Simulation summary

Crystal; Symmetry; System; Theory; Remark; Relaxed ΔW_sep per He atom (bulk-to-surface E_seg, negative if embrittling) [eV]; Relative change in relaxed cleavage energy compared with the pristine crystal [%]; Relaxed W_sep (total for the two surfaces) [J/m²]
aluminium; Fm-3m, no. 225; (111) cleavage through a layer of interstitial He, 3.63 He atoms/nm² (1 per 4 primitive surface cells), charge-neutral supercell, cleaved between atomic layers 2.30 Å apart; PBEsol on rescaled r2SCAN geometries; "not checked against measurements; the guests by themselves already part the crystal"; -3.42; -100.2; -0.005